1. gas-phase ion-pair formation e⁻ + GaH2(NHtBu) → GaH2⁻ + NHtBu⁺ (rearranged) + e⁻: PBE0-D3(BJ)//ωB97X-D3(BJ) (remark: not checked against measurements) thermodynamic threshold (T = 0 K) 7.41 eV
2. dissociative ionization of gaseous PH₂(NH₂) into PH(NH₂) + H⁺ + 2 e⁻ by electron impact: ωB97M-V//ωB97X-D3(BJ) (remark: not checked against measurements; a structure keeps a stray imaginary mode) thermodynamic threshold (T = 0 K) 16.63 eV
3. H-loss channel forming GeI₂⁻ in DEA to gaseous GeHI₂: r2SCAN-D4//ωB97X-D3(BJ) (remark: not checked against measurements) thermodynamic threshold (T = 0 K) -0.35 eV
4. gas-phase DEA channel BBr₂(SH) + e⁻ → BBr₂ + SH⁻: r2SCAN-D4//ωB97X-D3(BJ) (remark: not checked against measurements) thermodynamic threshold (T = 0 K) 2.05 eV
5. gas-phase dissociative ionization e⁻ + MoO2(NEt2) → MoO(NEt2) + O⁺ + 2 e⁻: r2SCAN-D4//ωB97X-D3(BJ) (remark: not checked against measurements) thermodynamic threshold (T = 0 K) 20.48 eV
6. gas-phase dissociative electron attachment e⁻ + YEtCl2 → YCl2⁻ + C2H5: ωB97M-V//ωB97X-D3(BJ) (remark: not checked against measurements) thermodynamic threshold (T = 0 K) 1.26 eV
7. Br-loss channel forming AlBrI⁻ in DEA to gaseous AlBr₂I: B2GP-PLYP-D3(BJ)//ωB97X-D3(BJ) (remark: not checked against measurements) thermodynamic threshold (T = 0 K) 1.62 eV
8. reaction InBrI(g) + e⁻ → InBr⁺(g) + I⁻(g) + e⁻: r2SCAN-D4//ωB97X-D3(BJ) (remark: not checked against measurements) thermodynamic threshold (T = 0 K) 7.25 eV
9. gas-phase dissociative electron attachment e⁻ + SiEt(OMe) → Si(OMe) + C2H5⁻: PBE0-D3(BJ)//ωB97X-D3(BJ) (remark: not checked against measurements) thermodynamic threshold (T = 0 K) 3.22 eV
10. gas-phase DI process e⁻ + W(OH)₄ → 2e⁻ + W(OH)₃⁺ + OH: ωB97M-V//ωB97X-D3(BJ) (remark: not checked against measurements) thermodynamic threshold (T = 0 K) 10.66 eV
11. gas-phase ion-pair formation e⁻ + CoCp(CO)2 → Co(CO)2⁺ + Cp⁻ + e⁻: ωB97M-V//ωB97X-D3(BJ) (remark: not checked against measurements; unsure, as CCSD(T) disagrees) thermodynamic threshold (T = 0 K) 8.20 eV
12. gas-phase dissociative ionization e⁻ + ZnMe2(thf) → ZnMe(thf) + CH3⁺ + 2 e⁻, thf: tetrahydrofuran: PBE0-D3(BJ)//ωB97X-D3(BJ) (remark: not checked against measurements) thermodynamic threshold (T = 0 K) 13.08 eV
13. gas-phase ion-pair formation e⁻ + GaMe2F → GaMe2⁺ + F⁻ + e⁻: r2SCAN-D4//ωB97X-D3(BJ) (remark: not checked against measurements) thermodynamic threshold (T = 0 K) 8.49 eV
14. gas-phase dissociative electron attachment e⁻ + TaCl3(NEtMe) → TaCl3⁻ + NEtMe: r2SCAN-D4//ωB97X-D3(BJ) (remark: not checked against measurements; a ground state's spin is unsure) thermodynamic threshold (T = 0 K) 2.42 eV
15. F-loss channel forming Hf(OH)₂⁻ in DEA to gaseous HfF(OH)₂: B2GP-PLYP-D3(BJ)//ωB97X-D3(BJ) (remark: not checked against measurements) thermodynamic threshold (T = 0 K) 6.52 eV
16. the gas-phase dissociative ionization e⁻ + MgCl(OSiMe3) → MgCl⁺ + OSiMe3 + 2 e⁻: ωB97M-V//ωB97X-D3(BJ) (remark: not checked against measurements) thermodynamic threshold (T = 0 K) 12.58 eV
17. gas-phase dissociative electron attachment e⁻ + Rh(NMe2)2 → Rh(NMe2)⁻ + NMe2: B2GP-PLYP-D3(BJ)//ωB97X-D3(BJ) (remark: not checked against measurements) thermodynamic threshold (T = 0 K) 2.31 eV
18. gas-phase dissociative electron attachment e⁻ + TeHEt → TeH + C2H5⁻: CCSD(T)//ωB97X-D3(BJ) (remark: not checked against measurements) thermodynamic threshold (T = 0 K) 2.35 eV
19. gas-phase dissociative ionization e⁻ + SnMe(OH)2 → SnMe(OH) + OH⁺ + 2 e⁻: ωB97M-V//ωB97X-D3(BJ) (remark: not checked against measurements) thermodynamic threshold (T = 0 K) 15.38 eV
20. gas-phase dissociative ionization e⁻ + ZrCp(NMe2)2 → Zr(NMe2)2⁺ + Cp + 2 e⁻: ωB97M-V//ωB97X-D3(BJ) (remark: not checked against measurements) thermodynamic threshold (T = 0 K) 9.98 eV
21. gas-phase dissociative electron attachment e⁻ + GaH2(OiPr) → GaH(OiPr)⁻ + H: B2GP-PLYP-D3(BJ)//ωB97X-D3(BJ) (remark: not checked against measurements) thermodynamic threshold (T = 0 K) 1.81 eV
22. free-electron attachment to gas-phase P(NH₂) producing the atomic phosphorus anion and neutral NH₂: ωB97M-V//ωB97X-D3(BJ) (remark: not checked against measurements; a ground state's spin is unsure) thermodynamic threshold (T = 0 K) 2.44 eV
23. gas-phase dissociative electron attachment e⁻ + GaMe2(acac) → GaMe(acac) + CH3⁻, acac: acetylacetonato: B2GP-PLYP-D3(BJ)//ωB97X-D3(BJ) (remark: not checked against measurements) thermodynamic threshold (T = 0 K) 3.39 eV
24. the gas-phase ion-pair formation e⁻ + Zr(NH2)2(NMe2)2 → Zr(NH2)2(NMe2)⁺ + NMe2⁻ + e⁻: PBE0-D3(BJ)//ωB97X-D3(BJ) (remark: not checked against measurements) thermodynamic threshold (T = 0 K) 8.66 eV